Computed values

surface reaction Mo(C2H5)Cl4_ads → MoCl4_ads + C2H5_ads over Mo(110)
functional: harmonic transition-state theory on RPBE//rev-vdW-DF2
remark: only an estimate, as no saddle converged; a reactant or product has no intact minimum
base-10 logarithm of the per-site reverse rate constant in s⁻¹ at 300 °C and unit coverages: -3.5